Computed values

rhombohedral tetraaluminium tricarbide
functional: r2SCAN
formation energy per atom: -0.2 eV per atom
observed: formation enthalpy = -208.8 kJ/mol (298 K)